Computed values

1. NaLuS2 (sodium lutetium sulfide) (No. 166), +4.5% uniaxial strain along [1-100]: HSE06@PBE calculated band gap 3.39 eV
2. Al2GeSiO7 (Cm): rev-vdW-DF2 (remark: doubtful) hole mass (harmonic mean over directions) 1.932 m_e
3. ordered Ti0.5Zr0.5WSi2 (No. 25): rVV10 density of states within about 0.2 eV of the Fermi level 0.455 states/eV per atom
4. ordered Mg0.5Cd0.5WO4 (No. 3), +3.6% uniaxial strain along [001]: DFT-PBEsol (remark: doubtful) hole mass (harmonic mean over directions) 1.812 m_e
5. CaBi3 (No. 221), on the lattice of BaBi3: DFT-PBEsol mean distance to the nearest neighbour 3.577 Å, mean distance from the Ca site to its 12 nearest neighbours 3.577 Å
6. Li2FeCoP2 (No. 115), -0.5% biaxial strain in the (001) plane: DFT-PBE strain normal to the (001) plane 0.294 %
7. HfZrSeS3O2, sheet, -1% biaxial strain in its plane: DFT (LDA) (remark: doubtful) ionization energy 5.13 eV
8. HgAl5 (P2/m): MACE-MPA-0 (machine-learned potential) bulk modulus 65 GPa
9. ordered Cd0.5Hg0.5BeSe2 (No. 156): DFT-PBE formation energy -0.49 eV/atom
10. MgO, sheet: DFT-PBE calculated band gap 2.93 eV
11. matlockite-type samarium oxychloride: DFT-PBEsol net magnetic moment 1.67 μB/atom
12. SrMnTaO5 (No. 15): DFT-r2SCAN net magnetic moment 0.00 μB/atom
13. Bi2FeGaO6 (No. 146): MACE-MPA-0 (machine-learned potential) volume 12.9 Å³/atom
14. TaWCo6 (No. 187): PET-OMat-S (machine-learned potential) (remark: without LO-TO splitting) highest zone-center phonon frequency 289 cm-1
15. SbO (No. 221): DFT (LDA) bulk modulus 127 GPa
16. Zn2SiGeSb4 (Pc): DFT-r2SCAN mean electron effective mass 0.22 m_e